Computed values

ordered MgSe₀.₇₅S₀.₂₅ (space group Pm-3m), Sb at the S position (SbS), 1 in 4 | GGA-PBE | substitution energy: 3.45 eV